[PBEsol on HSE06 geometries] 4H-silicon carbide, Ir(Si), 4H polytype, charge -2, spin 3/2, on the hexagonal site of Si, about C3v symmetry: spin population summed over all C atoms = 1.25 electrons, spin population summed over all Ir atoms = 1.02 electrons, spin population summed over all Si atoms = 0.73 electrons
[HISS] monoclinic zirconia, Se(O), on the O site with 3 Zr neighbours at a mean 2.09 Å, net spin 0 μB at charge +4 and 1 μB at charge +3, in a metastable form at charge +4 (remark: it has rearranged away from the named sites; one charge is never the lowest (negative U); such values missed their lab check): Eem for electron capture at q = +4 (vertical, if radiative) = 1.74 eV, E_opt (vertical), electron photoionization to the conduction band from charge +3 = 5.81 eV
[rev-vdW-DF2] SiO2(101) (α-cristobalite, 4.9 single silanols/nm²), band of the antisymmetric deformation of CH3 bonded to Si (6 modes per cell) at the reacting site before the step O-SiMe3* + WF6 → O-WF5* + SiMe3F (earlier: SiMe3(NMe2) binds at O-H and loses NMe2 as HNMe2), 1.6 nm² cell (remark: not checked against measurements): out-of-plane IR intensity per cell = 9.5 km/mol
[hybrid DFT (HSE06)] InAlP2 (P-4m2), Cl(i), with the pure elements as reservoirs (remark: a lower state may be missing; not checked against measurements): formation energy (EF = Eg/2) = 1.58 eV, defect charge state q (EF at midgap) = 1 e, E_f(q = +1, EF = E_VBM) = 0.45 eV, E_f(q = 0, EF = E_VBM) = 1.73 eV, E_f(q = -1, EF = E_VBM) = 3.09 eV
[rev-vdW-DF2] reaction Rh(MeCp)(chd)* + H* → Rh(chd)* + MeCpH* on Rh(111) precovered with 10.2 H per nm², 1.57 nm² cell, MeCpH: 1-methylcyclopentadiene, chd: 1,3-cyclohexadiene (remark: this method missed its lab check on clean surfaces' barriers; the path may rise further; the barrier may be too low, as DFT didn't follow the whole path; only an estimate, as no saddle converged): energy barrier measured from the isolated adsorbed reactants = 0.58 eV
[PBEsol on HSE06 geometries] alpha-gallium nitride, Be(i)–Mn(Ga) center, charge +2, spin 2, about Cs symmetry, nucleus: Ga with 4 N at 1.92 to 1.95 Å, 3.24 Å from the atom with the most spin, mean of 2 alike: atomic spin population (Voronoi partitioning) = 0.016 electrons
[r²SCAN molecular dynamics] initially bare Ru(0001), then modified (added O: 11.9 per nm²), recoil ejection of O from the surface, kick along the outward normal to the O atom, which has 3 O-Ru bonds to the surface and is outermost, 0.76 nm² cell at 0 K, one trajectory after a recoil of 5.392 eV: backward pull on the O atom 7.06 fs into the trajectory = 5.02 eV/Å, backward pull on the O atom 16.97 fs into the trajectory = 2.51 eV/Å, backward pull on the O atom 32.61 fs into the trajectory = 0.83 eV/Å, backward pull on the O atom 53.61 fs into the trajectory = 0.26 eV/Å
[hybrid DFT (HSE06)] sapphire (alumina), Ta(i), net spin 1 μB at charge +4 and 0 μB at charge +3 (remark: the same atoms are lower as another defect; an unsure charge correction): offset ΔQ of the potential energy curve minima for charge states +4 and +3 = 4.40 amu^½ Å, peak atomic displacement for the +4/+3 charge-state pair = 0.77 Å